Q: What does r2SCAN give for PbRbClF₂ in Cmcm, #63?
A: The number of electrons in occupied 4p states per Rb atom is 6.0, the centroid of the occupied Rb 4p PDOS (E_VBM = 0) is -8.11 eV, the number of electrons in occupied 6s states per Pb atom is 1.8, the centroid of the occupied Pb 6s PDOS (E_VBM = 0) is -4.97 eV, the number of electrons in occupied 6p states per Pb atom is 0.8 and the centroid of the occupied Pb 6p PDOS (E_VBM = 0) is -2.65 eV.

Task: estimate the r2SCAN result for IrCuGaAl in Cmme.
Answer: number of electrons in occupied 4p states per Ga atom 2.4, E_F-referenced center of mass of the occupied Ga 4p partial DOS -5.30 eV, number of electrons in occupied 3p states per Al atom 2.2 and E_F-referenced center of mass of the occupied Al 3p partial DOS -5.14 eV

Task: estimate the r²SCAN+U+rVV10 result for MnSb₂F₁₂ in P1̄, #2.
Answer: number of electrons in occupied 3d states per Mn atom 5.1, centroid of the occupied Mn 3d PDOS (E_VBM = 0) -1.34 eV, number of electrons in occupied 5s states per Sb atom 0.6, centroid of the occupied Sb 5s PDOS (E_VBM = 0) -8.86 eV, number of electrons in occupied 5p states per Sb atom 0.8 and centroid of the occupied Sb 5p PDOS (E_VBM = 0) -5.50 eV

Task: estimate the r2SCAN result for Zn2InGa6 in P4/mmm.
Answer: number of electrons in occupied 4s states per Ga atom 1.2, E_F-referenced center of mass of the occupied Ga 4s partial DOS -5.49 eV, number of electrons in occupied 4p states per Ga atom 2.0 and E_F-referenced center of mass of the occupied Ga 4p partial DOS -4.26 eV

Q: What does r2SCAN give for Pu₂NiSrN₄ in Cmcm, #63?
A: The number of electrons in occupied 3d states per Ni atom is 8.5, the E_F-referenced center of mass of the occupied Ni 3d partial DOS is -2.45 eV, the number of electrons in occupied 6d states per Pu atom is 1.8, the E_F-referenced center of mass of the occupied Pu 6d partial DOS is -3.44 eV, the number of electrons in occupied 5f states per Pu atom is 5.0 and the E_F-referenced center of mass of the occupied Pu 5f partial DOS is -1.58 eV.

Task: estimate the r2SCAN result for In₇ZnMg₄ in P3̄m1, #164.
Answer: number of electrons in occupied 3d states per Zn atom 10, E_F-referenced center of mass of the occupied Zn 3d partial DOS -7.72 eV, number of electrons in occupied 5s states per In atom 1.4, E_F-referenced center of mass of the occupied In 5s partial DOS -5.12 eV, number of electrons in occupied 5p states per In atom 2.4 and E_F-referenced center of mass of the occupied In 5p partial DOS -3.26 eV

Task: estimate the r2SCAN result for AlCoLa in C2/m, #12.
Answer: number of electrons in occupied 5d states per La atom 2.4, E_F-referenced center of mass of the occupied La 5d partial DOS -2.24 eV, number of electrons in occupied 4f states per La atom 0.3, E_F-referenced center of mass of the occupied La 4f partial DOS -1.27 eV, number of electrons in occupied 3d states per Co atom 8.0 and E_F-referenced center of mass of the occupied Co 3d partial DOS -1.55 eV

Task: estimate the r2SCAN result for In₅AuCa₆ in Cmmm, #65.
Answer: number of electrons in occupied 5d states per Au atom 9.8, E_F-referenced center of mass of the occupied Au 5d partial DOS -4.39 eV, number of electrons in occupied 5s states per In atom 1.6, E_F-referenced center of mass of the occupied In 5s partial DOS -5.28 eV, number of electrons in occupied 5p states per In atom 2.8 and E_F-referenced center of mass of the occupied In 5p partial DOS -1.58 eV